a free-standing (0001) film of 7 cation layers cut from wurtzite (P63mc) AlN, 2×2 cell, with 3 × (OH⁻ added on the positive face and H⁺ added on the negative face), doped with 1 La for Al per 33 Å² cell, dopants in the outermost cation layer at the polarization's positive face
functional: r²SCAN+rVV10
remark: not checked against measurements; includes a lasting rearrangement of the host; sensitive to the arrangement of H
E_vac offset change vs. undoped film (P+ face minus P− face): -0.77 eV

substrate-free ZrO₂ film 6 cation layers thick, cut parallel to the (101) plane of the tetragonal P42/nmc crystal, indexed on a 3.6 × 3.6 × 5.2 Å cell, with 2 H2O taken up on each face, doped with 2 La for Zr and 1 O vacancy per 45 Å² cell, dopants in the second cation layer
functional: PBEsol on r²SCAN+rVV10 geometries
remark: not checked against measurements; includes a lasting rearrangement of the host; sensitive to the arrangement of H
change in vacuum-level offset upon doping (face nearer the dopants minus far face): -0.61 eV

a free-standing (0001) film of 7 cation layers cut from wurtzite (P63mc) ZnO, 2×2 cell, with 2 × (OH⁻ added on the positive face and H⁺ added on the negative face), doped with 2 N for O and 1 O vacancy per 36 Å² cell, dopants in the outermost cation layer at the polarization's negative face
functional: LDA on r²SCAN+rVV10 geometries
remark: not checked against measurements; sensitive to the arrangement of H
E_vac offset change vs. undoped film (P+ face minus P− face): -0.36 eV

vacuum-separated Hf₀.₅Zr₀.₅O₂ (1̄11) slab containing 6 cation layers and constructed from the monoclinic structure (space group P21/c), Hf and Zr in alternate planes, with 2 H2O taken up on each face, doped with 1 La for Hf and 1 interstitial H per 44 Å² cell, dopants in the middle layers
functional: r²SCAN on r²SCAN+rVV10 geometries
remark: not checked against measurements; sensitive to the arrangement of H; its sign can depend on which middle layer the dopants took
doping-induced change in the work function difference between faces (initially higher vacuum-level face minus initially lower): -0.69 eV

vacuum-separated Hf₀.₅Zr₀.₅O₂ (111) slab containing 6 cation planes and constructed from the non-centrosymmetric orthorhombic structure (space group Pca2_1), polar axis c, Hf and Zr in alternate planes, 1×2 cell, with 2 × (OH⁻ added on the positive face and H⁺ added on the negative face), doped with 1 Si for Hf per 91 Å² cell, dopants in the middle layers
functional: PBEsol on r²SCAN+rVV10 geometries
remark: not checked against measurements; sensitive to the arrangement of H; its sign can depend on which middle layer the dopants took
E_vac offset change vs. undoped film (P+ face minus P− face): 0.00 eV

vacuum-separated ZrO₂ (001) slab containing 6 cation planes and constructed from the non-centrosymmetric orthorhombic structure (space group Pca2_1), polar axis c, 1×2 cell, with 2 × (OH⁻ added on the positive face and H⁺ added on the negative face), doped with 2 Nd for Zr and 1 O vacancy per 53 Å² cell, dopants in the outermost cation layer at the polarization's positive face
functional: r²SCAN on r²SCAN+rVV10 geometries
remark: not checked against measurements; includes a lasting rearrangement of the host; sensitive to the arrangement of H
E_vac offset change vs. undoped film (P+ face minus P− face): -0.29 eV